Calculated properties

Pb7STe6 (R-3m), at 8 GPa
functional: DFT-PBEsol
average volume per atom: 28.3 Å³/atom